According to GGA-PBEsol, MoCr<sub>7</sub> [R-3m] has a bulk elastic modulus of 278 GPa.
According to r²SCAN+rVV10, a Bi<sub>3</sub>Te<sub>2</sub>S<sub>2</sub>(101) slab [C2/m] has a γ<sub>surf</sub> of 0.20 J/m^2.